Computed values

Compound & System & Functional & Remark & Fermi contact term for ⁶⁹Ga [MHz] & Anisotropic part (A∥ − a$_{iso}$)/2 of the ⁶⁹Ga hyperfine interaction [MHz] \\
\hline
GaN & indium-vacancy pair (In$_{Ga}$–V$_{Ga}$), charge -1, spin 1, about Cs symmetry, nucleus: Ga with 4 N at 1.92 to 1.96 Å, 1.92 Å from the atom with the most spin, mean of 2 alike & HSE06 & the isotropic part lacks core polarization & -51.1 & 0.45 \\